DFT results

Crystal & Case & Functional & Remark & Adsorption energy (negative if bound) [eV] \\
\hline
MeSH adsorbed on amorphous SiO2 with 2.1 OSiMe3 and 2.1 OH per nm² & coverage 0.69 per nm², intact & rev-vdW-DF2//r²SCAN+rVV10 & not checked against measurements; distant slab atoms move, so it may depend on the cell's size; one small patch, and a learned potential made the glass; the surface is metastable, as it has a lower form & -0.46 \\